Simulation summary

With r2SCAN+rVV10 on rescaled rev-vdW-DF2 geometries, we obtain for Cl substituting for one Si atom at a depth of 3.8 Å in Co/Si-terminated CoSi<sub>2</sub>(110) (remark: the same calculation in rev-vdW-DF2 missed its lab check on pure metals) a ΔE for host + HCl(g) → host with Cl replacing one Si + ½ H<sub>2</sub>(g) + Si(s) of 3.53 eV.
Calculations on manganese at the silicon position in β-Si<sub>3</sub>N<sub>4</sub> (charge -2, spin 5/2, about Cs symmetry, nucleus: Si with 4 N at 1.64 to 1.75 Å, 2.94 Å from the atom with the most spin, mean of 3 alike) with PBEsol on HSE06 geometries yield an integrated spin magnetization in the atom's Voronoi volume of 0.023 electrons.
Calculations on Si on Zr's site next to Ti on Zr's site in monoclinic ZrO2 (space group P21/c) (charge 0, C1 symmetry, local vibrational mode: the highest of 3, mainly a stretch of O-Si) with RPBE at r2SCAN's lattice (remark: its lab check passed, but had no case like this; the structure may be metastable in r2SCAN) yield a harmonic frequency ω of 876 cm⁻¹.
With harmonic transition-state theory on r2SCAN+rVV10//rev-vdW-DF2, we obtain for the reaction CH2CH* + O* → C2H2* + OH* on Ru(0001) (remark: the same calculation in rev-vdW-DF2 missed its lab check on barriers) a log10 of the site-normalized forward rate constant in s⁻¹ at unit coverages, 200 °C of -1.3, a log10 of the site-normalized forward rate constant in s⁻¹ at unit coverages, 300 °C of 1.2, a log10 of the site-normalized forward rate constant in s⁻¹ at unit coverages, 400 °C of 3.0 and a log10 of the backward rate constant in site⁻¹ s⁻¹ at 300 °C and unit coverages of 2.5.
Calculations on tetrakis(dimethylamido)hafnium adsorbed on a full inhibitor layer of 1,2,4-triazole (bound by triazole + OH* → C2H2N3* + H2O; 4.2 per nm²) on a-HfO<sub>2</sub> with a surface OH coverage of 6.7 per nm² (1.19 nm² supercell) with optB88-vdW//r2SCAN+rVV10 (remark: not checked against measurements; one patch of a glass that a learned potential made) yield a non-dissociative adsorption energy (negative if bound) of -1.49 eV.
Calculations on dissociation of adsorbed SiH<sub>2</sub>F into SiHF* and H* on Si-terminated Mo<sub>5</sub>Si<sub>3</sub>(110) with optB88-vdW//rev-vdW-DF2 (remark: the same calculation in rev-vdW-DF2 missed its lab check; the barrier may be too low, as DFT didn't follow the whole path) yield a forward barrier E<sub>a</sub>,fwd, referenced to the adsorbed reactant of 0.68 eV.
With optB88-vdW//r2SCAN+rVV10, we obtain for the reaction Mo(PhEt)2 → C16H19Mo* + H* (by C-H scission; Mo(PhEt)2 = bis(ethylbenzene)molybdenum) at a full inhibitor layer of butanal (bound by butanal → C4H7O* + ½ H2; 5.9 per nm²) on bare Mo(110) slab (1.54 nm² supercell) (remark: not checked against measurements) an E(adsorbed products) − E(separated reactants) of 1.73 eV.
Calculations on F on As's site in cubic BAs (space group F-43m) (charge +1, 1 unpaired electron, F relaxed off the site, no free-carrier scattering) with PBEsol (partly with r2SCAN force constants) + T-matrix and Boltzmann transport (remark: the same calculation in r2SCAN missed its lab check on dopants that give free carriers; leaves out scattering by the defect's spin or reorientation; from a small supercell, whose images affect the defect strongly) yield a critical defect concentration for a 10% drop in κ<sub>L</sub> at 300 K of 3e+17 per cm³ and a critical defect concentration for a 50% drop in κ<sub>L</sub> at 300 K of 3.1e+18 per cm³.
With harmonic transition-state theory on rev-vdW-DF2, we obtain for the splitting of CH<sub>2</sub>C(C)CH* into CH<sub>2</sub>CC* and CH* on the RuAl(100) surface with aluminum as the outermost layer (remark: this method missed its lab check on barriers) a log10 of the rate constant of the forward reaction in s⁻¹ at 200 °C of 1.2, a log10 of the rate constant of the forward reaction in s⁻¹ at 300 °C of 3.5, a log10 of the rate constant of the forward reaction in s⁻¹ at 400 °C of 5.1 and a log10 of the backward rate constant in site⁻¹ s⁻¹ at 300 °C and unit coverages of 3.8.
With LDA, we obtain for beryllium- and silicon-codoped wurtzite AlN, with 4.17% and 4.17% of cation sites occupied, respectively (relaxed lattice parameters and positions (zero stress), one Al<sub>44</sub>Be<sub>2</sub>Si<sub>2</sub>N<sub>48</sub> SQS, no configurational averaging) a longitudinal wave velocity along the c axis at constant electric displacement of 11.00 km/s.
With transition-state theory on optB88-vdW//r2SCAN+rVV10, we obtain for TiCl4 adsorbed on a full inhibitor layer of acetylacetone (enol) (bound by Hacac → C5H7O2* + ½ H2; 3.4 per nm²), less one molecule per cell, on bare (100) face of TiN (1.78 nm² slab cell, gas phase at 10 Pa) (remark: not checked against measurements; it binds more strongly between the inhibitors; the adsorbed precursor is ionized, so this holds only at about one per cell; with estimated vibrations) a log₁₀ of the equilibrium fractional surface coverage of the undissociated molecule at 250 °C, reactions excluded of -3.8.
With HSE06 (relaxed in HSE06), we obtain for a molecule of O<sub>2</sub> occupying an interstice of the amorphous InGaZnO<sub>4</sub> network (cavity-adjacent position occupied in the 0 charge state by spin-triplet O<sub>2</sub>, both O atoms uncoordinated by metal, ε<sub>F</sub> at the CBM, chemical potential taken from O<sub>2</sub> gas) (remark: a learned potential made the glass; not checked against measurements, and a related check on crystals missed; without dispersion; one site in one model; includes a lasting rearrangement of the glass) a defect formation energy, q = 0 of 1.21 eV.
With r2SCAN+rVV10, we obtain for amorphous SiO<sub>2</sub> with OH (rearranged, 1.4 HCl adsorbed per nm²) (1.45 nm² surface cell) (remark: a rebuilt layer, which a real surface needn't reach; one patch of a glass that a learned potential made) a mean Bader charge before modification of surface Si bonded to 1 Cl of the added atoms of 3.35 e, a final-state mean Bader charge of surface silicon bonded to 1 added Cl of 3.29 e, an initial mean bond distance to back-bonded O neighbours, intact bonds, for surface Si that takes up 1 added Cl of 1.634 Å and a d<sub>bb</sub>(Si–O), mean over intact back bonds, after modification, surface Si bonded to 1 added Cl of 1.623 Å.
With rev-vdW-DF2, we obtain for CNH* on Al-terminated θ-CuAl<sub>2</sub>(001) a net Bader charge of the adsorbate of -2.45 e, an adsorption-induced work function change at a coverage of one adsorbate per 1.46 nm² of -0.18 eV and an upper end of the adsorbate's harmonic vibrational spectrum of 3310 cm⁻¹.
With LDA, we obtain for wurtzite AlN with Li on 8.33% of the cation sites and P on 8.33% of the cation sites (stress-free, one quasi-random Al40Li4P4N48 cell) a static dielectric constant in the c-plane, strain-clamped of 9.11 and an ε<sub>zz</sub> (static, z ∥ c) at constant strain of 11.75.
With LDA, we obtain for polar orthorhombic (Pca21) ZrO2 with Sc on 3.12% of the cation sites and F on 1.56% of the anion sites (stress-free, one quasi-random Zr31ScO63F cell) an ε<sub>r</sub>^S (static, mean) of 24.1, a static dielectric tensor component ε<sub>11</sub> at fixed strain, with 1 along the long axis a of 21.0, an ε<sub>b</sub> at fixed strain (static) of 26.2 and a polar-axis (c) static dielectric constant, strain-clamped of 25.3.
With HSE06, we obtain for Hf<sub>0.5</sub>Zr<sub>0.5</sub>O<sub>2</sub> in the monoclinic P21/c phase with cation-site fractions of 6.25% Al and 3.12% Ge and a compensating O-site vacancy fraction of 1.56% (relaxed lattice parameters and positions (zero stress), one Zr<sub>15</sub>Hf<sub>14</sub>Al<sub>2</sub>GeO<sub>63</sub> SQS, no configurational averaging) (remark: not checked against measurements) a calculated band gap (counting any defect levels) of 5.25 eV.
Calculations on substitutional N at the O site in amorphous In<sub>2</sub>O<sub>3</sub> (at the oxygen site with four indium nearest neighbours at 2.12, 2.12, 2.18 and 2.25 Å prior to defect formation) with HSE06 (relaxed in HSE06) (remark: a learned potential made the glass; not checked against measurements, and a related check on crystals missed; the RPA puts such levels lower in energy; one site in one model) yield a transition level (+/-) below E<sub>c</sub> of 0.67 eV.
Calculations on H trapped at a vacancy of Si in TiSi2 (space group Cmcm) (the lowest of the inequivalent Si sites, H next to 3 Ti and 3 Si, including the vacancy's formation, H taken from H2 gas, removed Si referred to the pure element) with RPBE on rescaled r2SCAN geometries (remark: not checked against measurements) yield an energy of solution ΔE<sub>sol</sub> (ZPE not included) of 0.95 eV and a heat of solution with the ZPE correction calculated in r2SCAN of 0.96 eV.
Calculations on a vacancy of Si in diamond cubic Si (space group Fd-3m) (net spin 1 μB at charge +1 and 0 μB at charge 0) with HISS (remark: the spin is unsure; a lower electronic state was found; may be wrong, to judge by measurements; such values missed their lab check) yield an effective vibrational quantum ħΩ at charge +1 along the generalized coordinate Q between charge states +1 and 0 of 17 meV, a relaxation energy in charge state 0, from the equilibrium geometry of charge state +1 of 0.61 eV, a Huang–Rhys factor in charge state 0, starting from the geometry of charge state +1 of 41 and an effective vibrational quantum ħΩ at charge 0 along the generalized coordinate Q between charge states +1 and 0 of 15 meV.
With B2GP-PLYP-D3(BJ)//ωB97X-D3(BJ), we obtain for the gas-phase DEA pathway of Si(CF<sub>3</sub>)<sub>3</sub> with Si(CF<sub>3</sub>)<sub>2</sub>⁻ as the ionic fragment and CF<sub>3</sub> as the neutral fragment (remark: not checked against measurements) a 0 K thermochemical threshold energy of -0.10 eV.
With PBEsol, we obtain for argon at an interstitial site in beta-Ga<sub>2</sub>O<sub>3</sub> (lowest-energy structure on the migration pathway) (remark: not checked against measurements) a relaxation volume of the defect with charge 0 of 18.5 Å3.
Calculations on the gas-phase reaction Sc(iBu)Cl2 → ScCl2 + iBu with ωB97M(2)//PBE0-D3(BJ) (remark: not checked against measurements) yield a bond dissociation energy at 298 K (as an enthalpy) of 291.5 kJ mol⁻¹.
Calculations on the band of the antisymmetric C-H stretch of CH3 bonded to Si (6 modes per cell) at the reacting site after the step O-H* + SiMe3(NMe2) → O-SiMe3* + HNMe2 on OH-terminated amorphous Al<sub>2</sub>O<sub>3</sub> (7.2 OH nm⁻²) (cell area 1.1 nm²) with PBEsol (remark: such values missed their lab check in r2SCAN+rVV10; one small patch, and a learned potential made the glass; the product may have lower forms) yield an intensity-weighted average harmonic wavenumber of 3032 cm⁻¹.